DFT results

compound	space group	case	functional	remark	result
the reaction Ir(CH2CHCH2)(CO)3* → Ir(CH2CHCH2)(CO)2* + CO* on Ir(111)	-	-	harmonic transition-state theory on optB88-vdW//rev-vdW-DF2	the same calculation in rev-vdW-DF2 missed its lab check on barriers; a bond is so stretched that an adsorbate may be little more than its pieces; a ligand is bound by another atom than usual; it probably has a faster way to split	log10 of the forward rate constant in s⁻¹ at 200 °C 12.5; log10 of the forward rate constant in s⁻¹ at 300 °C 12.6; log10 of the forward rate constant in s⁻¹ at 400 °C 12.7
β-Si3N4	P63/m	Ti on Si's site, charge -2, spin 1, about Cs symmetry, nucleus: Si with 4 N at 1.64 to 1.74 Å, 3.17 Å from the atom with the most spin	HSE06	-	atomic spin population (Voronoi partitioning) 0.009 electrons; l = 0 projected spin population in the atom's PAW sphere 0.002 electrons; p contribution to the site's PAW-sphere spin magnetisation 0.004 electrons; d-orbital spin population in the atom's PAW sphere 0.002 electrons
ZrF4(-111) in the β phase	-	ligand transfer F* + SiCl4 → Cl* + SiFCl3, which hands Cl to a top Zr atom (originally bonded to 6 F), 1.80 nm² cell	r²SCAN+rVV10	not checked against measurements	E_ads of the reactant prior to reaction (more negative = stronger binding) -0.55 eV; ΔE (separated reactants → separated products) -0.27 eV; reaction energy from the separated reactants to the adsorbed products, before desorption -0.68 eV; product desorption energy 0.41 eV
V_O–NH complex near the a-SiO2/a-InGaZnO4 interface (model 2)	-	1.7 Å into the amorphous SiO2 from interface 1	HISS	one site in one model; the passivant doesn't stay bonded at the defect; includes a wider rearrangement of the stack; the same calculation in HSE06 missed its lab check	+3/+2 trap level above the valence band edge of amorphous InGaZnO4 1.15 eV
bare, unpassivated amorphous HfO2	-	surface O atom (bonded to 2 Hf; 0.4 Å below the surface's top heavy atom; one of 2 alike)	HSE06 ΔSCF on r²SCAN+rVV10 geometries	its lab check passed, but had no case like this; one small patch, and a learned potential made the glass	O 1s photoelectron peak position on a vacuum-referenced binding-energy scale calibrated with one experimental line 535.38 eV; XPS chemical shift of O 1s from the substrate component -0.24 eV
Al	Fm-3m	Ni on Al's site at the top of the slip by 1/6[11-2] on (111)	PBEsol on r²SCAN geometries	not checked against measurements	segregation energy at the site closest to the fault plane (negative = bound) 0.000 eV; E_seg at the most stable site near the fault, negative for binding -0.032 eV
a free-standing (10-10) film of 6 cation layers cut from wurtzite (P63mc) GaN	-	2×1 cell, with 3 HF taken up on each face per 33 Å² cell	r²SCAN+rVV10	the same calculation in HSE06 missed its lab check; some molecules are loosely bound and turn easily; sensitive to the arrangement of H; the k-mesh can miss a band edge	bulk-referenced ionization potential (average of the two surfaces) 8.16 eV
rhombohedral BaTiO3	R3m	interstitial Cl, in the growth that favours it most, with chemical potentials relative to the elements of -1.52 eV for Cl	r²SCAN with HSE06 band edges	a lower state may be missing; not checked against measurements	E_f(q = +4, EF = E_VBM) 2.14 eV; E_f(q = 0, EF = E_VBM) 6.60 eV
BNb5Si3	P63/mcm	r2SCAN structure	r²SCAN + spin-orbit coupling	-	Sharvin conductance per unit area through the (0001) plane 0.478 ×10¹⁵ S/m²; Sharvin conductance per unit area through the (10-10) plane 0.421 ×10¹⁵ S/m²; Sharvin conductance per unit area through the (11-20) plane 0.421 ×10¹⁵ S/m²; Sharvin conductance per unit area through the (10-11) plane 0.456 ×10¹⁵ S/m²
Sb-doped 4H-SiC (P6₃mc, 1.0×10²¹ cm⁻³, 2.08% of Si sites substituted)	-	periodic array of neutral dopants, site beside 4 C (hexagonal), at the undoped r2SCAN lattice, site symmetry 3m, no spin-orbit coupling	TASK on r²SCAN geometries	not checked against measurements; another form is close in energy, and other methods may prefer it	number of conduction electrons per impurity atom 1
O-terminated TiN(111) (1 ML of O on the sites of the next N layer, with H on one third of the O atoms)	-	surface Ti atom (bonded to 3 O, and to O of the adsorbate; 0.6 Å above the adsorbate-free surface's top heavy atom) beside intact adsorbed OH, coverage 1.08 per nm²	PBEsol ΔSCF on r²SCAN+rVV10 geometries	its lab check passed, but had no case like this; an idealized termination; at best metastable, as a reacted form is lower; a bond of the surface opens	XPS chemical shift of Ti 2p3/2 from the substrate component 1.13 eV
interface between SiO2 and Si(001)	-	Si dangling bond (backed by three Si, a model of the Pb1 centre) near the interface, 0.7 Å into the Si from interface 2	HSE06	one site in one model; this method failed its lab check	optical (vertical) transition level ε_opt(0→-1) above the valence band edge of Si 1.28 eV; structural relaxation energy after vertical charging, q = 0 to q = -1 0.33 eV; optical (vertical) transition level ε_opt(-1→0) above the valence band edge of Si 0.47 eV; structural relaxation energy after vertical charging, q = -1 to q = 0 0.48 eV; offset ΔQ of the potential energy minima in the configuration coordinate diagram, 0/-1 3.0 amu^½ Å
Si dangling-bond defect of the Si_2O≡Si type near the interface of HfSiO4 on Si(001)	-	0.6 Å into the Si from interface 2, the lower (001) face of Si against HfSiO4, total charge +1, reaction: Si-H + H in a bond of the channel → bare Si + H2	HSE06 + transition-state theory with a kT/h prefactor	one path at one site in one model; this method missed its lab check	log₁₀ of the forward reaction rate (s⁻¹) including zero-point energy at 125 °C -6.2; log₁₀ of the forward reaction rate (s⁻¹) including zero-point energy at 400 °C 1.8; log10 k_−1 (k_−1 in s⁻¹, reverse step, ZPE-corrected) at 125 °C 3.0; log10 k_−1 (k_−1 in s⁻¹, reverse step, ZPE-corrected) at 400 °C 7.3
TS of the protolysis HfF4(g) + HCOOH(g) → Hf(HCOO)F3(g) + HF(g)	-	singlet path	ωB97X-D3(BJ)	-	magnitude of ν_imag 145 cm^-1; Hirshfeld partial charge summed over the first reactant's atoms -0.02 e
dissociation of adsorbed Ni(CH3N(CH3)CHCH(CH3)O) into adsorbed Ni and adsorbed CH3N(CH3)CHCH(CH3)O on Ni/Si-terminated NiSi(111)	-	-	RPBE//rev-vdW-DF2	this method puts whole depositions too far uphill	ΔE_rxn (species adsorbed separately) 0.10 eV
rutile O2Sn	P42/mnm	Mn(Sn) center, in its lowest form at each charge	HSE06	the supercell may bias an open shell's anisotropy; not checked against measurements	P_min (q = -1, EF at VBM), lowest principal value of the elastic dipole tensor Pij (P > 0 for expansion) -8.0 eV; P2 (principal elastic dipole components ordered P1 ≤ P2 ≤ P3, positive = expansive), q = -1, EF = E_VBM -1.8 eV; highest principal component of the elastic dipole tensor, P_max (charge state -1, Fermi level at the valence band maximum, positive for expansion of the host) -0.6 eV
free-standing rutile (P42/mnm) GeO2(001) slab with 6 cation layers	-	bare	one-shot HSE06 on r²SCAN+rVV10 orbitals and geometries	this method missed its lab check; the k-mesh can miss a band edge	bulk-referenced ionization potential (average of the two surfaces) 8.21 eV
amorphous SiO2 with 4.1×10¹⁴ OH/cm²	-	reaction O-H* + SiH(NMe2)3 → O-SiH(NMe2)2* + HNMe2 (SiH(NMe2)3 = tris(dimethylamino)silane) at a full inhibitor layer of (dimethylamino)trimethylsilane (bound by SiMe3(NMe2) + H* → SiC3H9* + C2H7N; 2.8 per nm²), 1.45 nm² cell, gas at 10 Pa	transition-state theory on ωB97M-V//r²SCAN+rVV10	not checked against measurements; a higher saddle may lie on the way; an unconfirmed saddle; one patch of a glass that a learned potential made; the by-product is still bonded; the slab has a lower form; with estimated vibrations	log10 of the back-reaction rate constant in s⁻¹ at 250 °C 7.3
zirconium nickel antimonide (Zr5NiSb3)	P63/mcm	r2SCAN structure	r²SCAN + Boltzmann transport with a constant mean free path	not checked against measurements	transverse Lorentz-force magnetoresistance Δρ/ρ (mean over three axes, B × MFP = 100 T nm) 3.5 %; transverse Lorentz-force magnetoresistance Δρ/ρ (mean over three axes, B × MFP = 1000 T nm) 89 %; longitudinal orbital magnetoresistance Δρ/ρ at Bℓ = 100 T nm, averaged over three axes 1.7 %; longitudinal orbital magnetoresistance Δρ/ρ at Bℓ = 1000 T nm, averaged over three axes 23 %
Rh-Al compound RhAl	Pm-3m	substitutional Cr on the Rh sublattice at an anti-phase boundary on (110), with a shift of 1/2[1-11], after sliding sideways from the ideal structure	RPBE on r²SCAN geometries	not checked against measurements	segregation energy at the site closest to the fault plane (negative = bound) -0.196 eV
the second transition state in the aqueous cleavage of the Si-O bond of Si(OSiH3)F2-OSiH3 (a cluster model of SiO2) by HF	-	4 further explicit waters, etchant at 1 mol/L, associative path; at this point: Si-O forms	B3LYP-D4/C-PCM	-	length of the Si–O bond to the leaving group 1.677 Å; magnitude of the imaginary frequency ν‡ 74 cm^-1; interatomic distance r(Si-O) for the developing bond 2.814 Å; angle between the forming bond and the leaving-group bond 177 degrees
zinc-blende SZn	-	H(i)-Na(Zn), charge 0, C3v symmetry, local vibrational mode: the 3rd highest of 8, 2-fold degenerate	r2SCAN	-	ν_harm 381 cm^-1; vibrational wavenumber in the harmonic approximation using a cell with 64 sites and a single k point 388 cm^-1
dissociation of cyclo[CH(SiCl)CHCHCHCH]* into cyclo[CH(Si)CHCHCHCH]* and Cl* on the Ru/Si-terminated (110) slab of CsCl-type RuSi	-	-	rev-vdW-DF2	this method missed its lab check	transition-state energy relative to the adsorbed reactant 1.05 eV
isolated neutral Se–Br atom pair	-	lowest electronic state found, head-on collision, by centre-of-mass energy	scalar-relativistic ωB97M-V	not checked against measurements	minimum approach distance at an energy of 1000 eV 0.613 Å; minimum approach distance at an energy of 3000 eV 0.4272 Å